Calculated properties

Within PET-MAD-S 1.6+D3(BJ) (machine-learned potential), monoclinic FrGaS2 (C2/c) is found to have a mean atomic volume of 32.2 Å^3/atom. tetragonal Hf2PdGe2 (P4/mbm) was studied in r2SCAN+SOC, where its mean atomic volume equals 17.4 Å^3/atom. monoclinic SrAgTaS4 (P21/m) was studied in hybrid DFT (HSE06) (remark: doubtful: it relaxed to a cell whose proportions differ from the given one's by over 8%), where its mean atomic volume equals 26.9 Å^3/atom. Ca2NiCu (R3m) was studied in WC, where its mean atomic volume equals 24.7 Å^3/atom. orthorhombic Sc3Au3ZnSn2 (Amm2) was studied in PET-MAD-S 1.6 (machine-learned potential), where its mean atomic volume equals 19.9 Å^3/atom. Within DFT (LDA), cubic NiRh2S4 (Fd-3m) is found to have a mean atomic volume of 15.4 Å^3/atom. Within PET-OMAD-S (machine-learned potential), monoclinic Nb3Al8 (C2/m) is found to have a mean atomic volume of 15.9 Å^3/atom. orthorhombic Al2Se2Te (Immm) was studied in HISS, where its mean atomic volume equals 23.5 Å^3/atom.